Calculated properties

| crystal | symmetry | theory | result |
|---|---|---|---|
| LiMnH2P2O8 | P2_12_12 | r²SCAN+U | onset of opposite-spin states below the top of the valence band 0.72 eV; opposite-spin conduction band edge above the CBM 2.22 eV |
| Bi2La6Te3Se | C2/m | r²SCAN+rVV10 | principal component of the electric field gradient at the bismuth site 3.29 ×10²¹ V/m²; electric field gradient asymmetry η at the bismuth nucleus 0.40; size of the Bi NMR quadrupolar coupling CQ 33.6 MHz; position of the highest-frequency peak in the bismuth NQR spectrum 5.53 MHz; principal component of the electric field gradient at the selenium site -2.34 ×10²¹ V/m²; electric field gradient asymmetry η at the selenium nucleus 0.07 |